Simulation summary

thermal Rh ALD on Rh(111) (Rh(Me-amd)(CO)2 + O2), doses: 10 Pa for 2 s then 100 Pa for 10 s, with 5 s purges, Me-amd: N,N'-dimethylacetamidinate | a mean-field microkinetic model on RPBE//rev-vdW-DF2 (worse than guessing on published processes) (remark: this model missed its lab check; the model has no sink for the precursor's carbon, so any that stays limits growth; unlimited, CVD-like growth from an endless supply of gas, with solid C favoured; not yet steady) | net Rh atom uptake per ALD cycle at 100 °C 0.56 atoms/nm²